| Crystal | Symmetry | Case | Functional | Remark | Result |
|---|---|---|---|---|---|
| hafnium tungsten oxide (HfWO$_{4}$) | I4$_{1}$md | - | TPSS | - | density of states within about 0.4 eV of the Fermi level 0.385 states/eV per atom |
| HfZr$_{3}$Co$_{4}$Pt$_{4}$In$_{4}$ | P-43m | spins tetrahedral | HISS | - | density of states within about 0.4 eV of the Fermi level 0.151 states/eV per atom; largest spin moment on one atom 1.905 μB |
| manganese oxide (MnO$_{4}$) | P2/m | spins alternating (001) planes | TM | - | density of states within about 0.4 eV of the Fermi level 0.554 states/eV per atom; largest spin moment on one atom 2.021 μB |
| TaTiAl10 | R-3 | -0.5% biaxial strain in the (11-20) plane | DFT-PBEsol | - | density of states within about 0.4 eV of the Fermi level 0.448 states/eV per atom; energy relative to the unstrained cell 0.605 meV/atom; mean in-plane stress, positive in tension -1.187 GPa |
| hcp Co | P6$_{3}$/mmc | spins 90° spiral | DFT-PBEsol | doubtful | density of states within about 0.4 eV of the Fermi level 1.683 states/eV per atom; energy relative to the parallel start 121.4 meV per Co atom |
| TaNb | I41/amd | - | WC | - | density of states within about 0.4 eV of the Fermi level 1.401 states/eV per atom |
| SnPtS2Te2 | Imm2 | -2% uniaxial strain along [010] | DFT (r2SCAN) | - | density of states within about 0.4 eV of the Fermi level 0.169 states/eV per atom; energy relative to the unstrained cell 1.759 meV/atom; uniaxial stress, positive in tension -1.078 GPa |
| Ti-Al compound TiAl$_{2}$ | I4$_{1}$/amd | at 5 GPa | LAK | - | density of states within about 0.4 eV of the Fermi level 0.381 states/eV per atom |